Computed values

At the harmonic transition-state theory on optB88-vdW//rev-vdW-DF2 level, the reaction HCOOH* → HCO* + OH* on Mo(110) precovered with 2.3 (Cp) per nm² (1.75 nm² cell) (remark: the same calculation in rev-vdW-DF2 missed its lab check on clean surfaces' barriers) shows a log₁₀ of the forward rate constant k_f (s⁻¹) at 200 °C of 11.9, a log₁₀ of the forward rate constant k_f (s⁻¹) at 300 °C of 12.2, a log₁₀ of the forward rate constant k_f (s⁻¹) at 400 °C of 12.3 and a common logarithm of the rate constant of the back reaction in s⁻¹ per site, at 300 °C and unit coverages of -0.1.
According to DFT-HSE06, a technetium-on-titanium substitution in rutile TiO2 (space group P4_2/mnm) (charge +1, spin 1, about C2 symmetry, nucleus: Ti with 6 O at 1.88 to 2.03 Å, 3.01 Å from the atom with the most spin, mean of 2 alike) (remark: not checked against measurements) has a C_Q(⁴⁷Ti) of -18.6 MHz and an EFG asymmetry parameter η of 0.10.
At the DFT-r2SCAN level, Sc-doped, O-deficient tetragonal Hf0.5Zr0.5O2 (P42/nmc) with Sc on 12.5% of cation sites and compensating vacancies on 3.12% of O sites (clamped to the polar phase's (111) plane at 0% biaxial strain, in its own lowest orientation, one quasi-random Hf14Zr14Sc4O62 cell) (remark: the same calculation in r2SCAN+rVV10 missed its lab check) shows an energy difference from the polar Pca2_1 film, E − E_film(Pca2_1) of 11.7 meV per formula unit.
At the rev-vdW-DF2 level, CCCC on (010)-oriented ScSi with a mixed Sc/Si terminating layer (crystal axes chosen so that c < a < b) shows a net atoms-in-molecules (AIM) charge of the adsorbate of -1.63 e, an adsorbate-induced work function change, one adsorbate per 1.16 nm² of 0.90 eV and a harmonic ν_max of the adsorbate of 1882 cm^-1.
At the r2SCAN on HSE06 geometries level, Mn on Ga's site next to a vacancy of N in wurtzite GaN (space group P63mc) (charge +3, spin 2, about Cs symmetry, nucleus: Ga with 4 N at 1.92 to 1.95 Å, 3.26 Å from the atom with the most spin, mean of 2 alike) (remark: the isotropic part lacks core polarization; in a test radical the isotropic part was over 25% off the all-electron value) shows a ⁶⁹Ga isotropic hyperfine coupling of 21.1 MHz and a dipolar hyperfine coupling T(⁶⁹Ga) (A∥ = A_iso + 2T) of 1.48 MHz.
At the PBEsol ΔSCF on r2SCAN+rVV10 geometries level, a surface S atom (bonded to 3 O of the adsorbate; 1.1 Å above the adsorbate-free surface's top heavy atom) beside reacted O3 (split into 3 × O (on S and Zn)) on bare zinc-blende ZnS(110) (coverage 0.82 per nm²) (remark: its lab check passed, but had no case like this; other products may be lower) shows a S 2p3/2 core-level binding energy (CLBE, from the surface's pre-adsorption vacuum level, aligned to one measured peak) of 171.83 eV and a sulfur 2p3/2 core-electron binding energy shift (ΔCEBE) from the same level in the substrate of 4.66 eV.
At the DFT-HSE06 level, a Si dangling bond (backed by two O and one Si) with added Cl near the interface of SiO2 on Si(001) (model 2) (0.9 Å into the amorphous SiO2 from interface 1) (remark: one site in one model; the defect moves or rebonds away from this site; the site was built around H, so may be tight; a lower structure may be missing; not checked against measurements) shows a Cl detachment energy to a free atom (electron chemical potential at the Si valence band top, positive if bound) of 2.53 eV, a binding energy relative to an isolated Cl atom with the Fermi level at Si midgap (positive = bound) of 3.10 eV and an E_b vs. free Cl atom (E_F = E_C of Si, positive if bound) of 3.66 eV.
According to r2SCAN+rVV10, a zero-bias junction of w-Al0.67Sc0.33N(0001) with Ta-terminated TaN(111) on both sides (8 cation planes thick, ordered alloy with zigzag chains of the rarer cation, rock-salt TaN strained to fit the film, abrupt single-domain model, polarized from bottom to top, with one N moved from the film's outermost layer into the electrode at the bottom interface, one per 55 Å², neutral cell, planes counted from the interface that the polarization points away from) (remark: not checked against measurements; the electrode is strained by up to 5.4%; an electrode reconstructed) has a shift of the local bands in cation layer 1 caused by the defect, measured from the Fermi energy of 0.02 eV, a shift of the local bands in cation layer 2 caused by the defect, measured from the Fermi energy of 0.02 eV, a shift of the local bands in cation layer 3 caused by the defect, measured from the Fermi energy of 0.06 eV, a shift of the local bands in cation layer 4 caused by the defect, measured from the Fermi energy of 0.02 eV, a shift of the local bands in cation layer 5 caused by the defect, measured from the Fermi energy of -0.05 eV and a shift of the local bands in cation layer 6 caused by the defect, measured from the Fermi energy of -0.08 eV.
At the PBEsol ΔSCF on r2SCAN+rVV10 geometries level, a Cl atom (bonded to Hf; one of 2 alike) of intact adsorbed HfCl4 on bare β-Si3N4(10-10) (coverage 0.76 per nm²) (remark: its lab check passed, but had no case like this; partly dissociated, with a bond stretched by over 18%; at best metastable, as a reacted form is lower) shows a Cl 2p3/2 core-level binding energy (CLBE, from the surface's pre-adsorption vacuum level, aligned to one measured peak) of 205.11 eV.
According to harmonic transition-state theory on r2SCAN+rVV10//rev-vdW-DF2, the reaction HI* → H* + I* on Ir(111) precovered with 2.5 Me-amd per nm² (1.61 nm² cell, Me-amd: N,N'-dimethylacetamidinate) (remark: the same calculation in rev-vdW-DF2 missed its lab check on clean surfaces' barriers; any barrier to entering the layer is left out; the saddle is mainly another motion than the bond's breaking) has a log10(reaction probability per collision from the gas) at 300 °C, site blocking by the layer ignored of 0.0.
According to HSE06-D3(BJ) on r2SCAN+rVV10 geometries, one P atom on free-standing monolayer 1H-MoS2 with O in place of one S of the upper face (remark: r2SCAN+rVV10 missed the one such barrier measured; bonds of the sheet break open; a trap on the path costs more to leave; the atom probably desorbs more easily than it passes; partly strain, at r2SCAN+rVV10's lattice constant) has a barrier to pass through the sheet from where it lands, from above of 3.45 eV and a barrier to pass through the sheet from where it lands, from below of 2.94 eV.
According to DFT-r2SCAN, the 60 Ga atoms in amorphous In-Ga-O with In:Ga = 1:5 (defect-free, quenched sample 4) (remark: such values missed their lab check; a learned potential made the glass) has an average absolute nuclear quadrupole coupling constant C_Q of ⁷¹Ga across all sites of 18.6 MHz, a ⟨abs(C_Q)⟩ of ⁷¹Ga over the 36 sites with 4 Ga–O bonds each of 19.0 MHz and a ⟨abs(C_Q)⟩ of ⁷¹Ga over the 23 sites with 5 Ga–O bonds each of 18.4 MHz.
At the DFT-HSE06 level, the complex formed by a hafnium-on-aluminum substitution and a silicon-on-aluminum substitution in 2H-AlN (charge -1, spin 1/2, about Cs symmetry, nucleus: N with 1 Si at 1.87 Å and 3 Al at 1.90 to 1.92 Å, 3.95 Å from the atom with the most spin, mean of 2 alike) shows an integrated p spin density inside the atomic PAW sphere of 0.012 electrons.
According to LAK on r2SCAN geometries, an O atom (neighbours Ga at 1.84 Å (which has 4 O), Zn at 1.84 Å (3 O), Ga at 1.87 Å (4 O); 3.2 Å from the defect) at an O vacancy (charge +2; the missing O was bonded to 2 Ga and 1 Zn; nearest metals Ga at 1.8 Å, Zn at 1.9 Å, Ga at 2.7 Å, In at 3.1 Å and Zn at 3.1 Å) in non-crystalline In–Ga–Zn oxide with [In]:[Ga]:[Zn] = 1:3:6 (remark: such values missed their lab check; a learned potential made the glass) has a C_Q (e²qQ/h) of ¹⁷O of 5.20 MHz and an EFG asymmetry parameter η of 0.56.
According to DFT-r2SCAN, a Zn atom (bonded to 4 O; 2.67 Å from the defect) at interstitial H (charge -1; as H on metal; nearest metals Zn at 1.6 Å, Ga at 1.9 Å, Ga at 2.7 Å, Zn at 2.7 Å and Zn at 3.6 Å) in non-crystalline In–Ga–Zn oxide with [In]:[Ga]:[Zn] = 1:3:2 (remark: not checked against measurements; a learned potential made the glass; usually not the lowest form at this charge; without the cell's charged background, about 0.2 eV higher per unit of positive charge; with the core hole its sign may differ) has a Zn 1s binding energy shift in the initial-state approximation, relative to the Zn mean in the pristine film of -0.25 eV and a Zn 1s BE shift (initial state only, same atom, defective minus pristine) of -0.17 eV.
At the r2SCAN with a full core hole level, an O atom (neighbours Ga at 2.03 Å (which has 5 O), In at 2.11 Å (6 O), In at 2.16 Å (6 O)) in amorphous In-Ga-Zn oxide (In:Ga:Zn = 10:1:1) (defect-free, quenched sample 6, rearranged to a lower form, 1 eV broadening, energy scale calibrated to ZnO's measured peak) (remark: such values missed their lab check; a learned potential made the glass) shows an O K-edge absorption onset at a cross section of 0.25 Mb of 531.32 eV, a centroid energy of the O K-edge absorption spectrum between 528 and 548 eV of 538.41 eV, an energy position of peak 1 of 5 in the O K-edge X-ray absorption near-edge structure of 533.3 eV, an energy position of oxygen K-edge XANES peak 2 of 5 of 536.6 eV, an O K-edge absorption peak energy (3rd of 5 peaks) of 539.9 eV and an O K-edge XANES peak energy (peak 4 of 5) of 542.2 eV.